First-principles data

When YPt4Au8 [#139] is calculated with r2SCAN, the computed bandgap is 0.00 eV.
When Mg7Si8O22(O2) [#12] is calculated with r2SCAN, the rigidity modulus is 49.0 GPa, the Young modulus is 125 GPa, the lateral contraction ratio ν is 0.28, the density ρ is 2.86 g/cc, the modulus of hydrostatic compression is 89.2 GPa and the universal elastic anisotropy index is 1.5.
When AgPu(SO4)2 [#12] is calculated with r2SCAN, the energy offset ΔE to the next same-spin valence band is 0.16 eV and the ΔE to VB top of opposite spin is 1.37 eV.
When Ba3InAlSn2 [#44] is calculated with r2SCAN, the unscreened free-electron (Drude) plasma energy is 1.97 eV, the minimum unscreened ħω_p over polarizations is 0.66 eV, the lowest plasmon excitation energy is 10.05 eV, the interband absorption edge is 0.34 eV, the total solar absorptance of an opaque surface is 58 % and the luminous transmittance of a 10 nm thick film is 28 %.
We ran r2SCAN on NbFeRuSn [#216] and found that its average net Bader charge per Nb atom is 1.07 e, its average net Bader charge per Fe atom is -0.10 e, its average net Bader charge per Ru atom is -1.07 e and its average net Bader charge per Sn atom is 0.10 e.
When ZrOSe [P213] is calculated with HSE06, the computed E_g^dir is 3.62 eV, the computed SOC-corrected band gap is 2.80 eV and the computed SOC-corrected minimum direct gap is 3.50 eV.
When Co2NiPdAl4 [R-3m] is calculated with r2SCAN, the 450 nm reflectance is 42 %, the 550 nm reflectance is 43 %, the 633 nm reflectance is 39 % and the 650 nm reflectance is 38 %.
We ran r²SCAN shifted to the HSE06 gap + SOC on K4PoSe [#123] and found that its computed excess of the optical onset over the energy gap is 0.22 eV, its direct optical absorption onset E_onset at 10 μm⁻¹ is 3.09 eV, its absorption coefficient at 589 nm from direct transitions is 1.0 per μm and its maximum theoretical PV efficiency for a 0.5-micrometer-thick absorber (direct absorption only) is 19.9 %.
We ran r²SCAN+rVV10 on TlGdTe2 [#166] and found that its largest spin magnetic moment in an atom-centered sphere is 7.03 μ_B.
When Tl2Ce2MnS6 [#12] is calculated with r²SCAN+rVV10, the hole mass along an axis tilted 12° from [101] is 2.3 m_0, the hole effective mass along the b axis is 3.6 m_0 and the hole mass along an axis tilted 19° from [10−1] is 11 m_0.
When ZnInAlS4 [#82] is calculated with r2SCAN, the effective mass of holes in the a–b plane is 1.0 m_0 and the hole mass parallel to the c-axis is 2.6 m_0.
When Mg3Ti9O20 [#1] is calculated with r²SCAN+U, the electron effective mass at 29° from the normal to the bc plane is 3.8 m_0, the electron effective mass perpendicular to the ab plane is 14 m_0 and the electron effective mass m_e* (22° off the b-axis) is 30 m_0.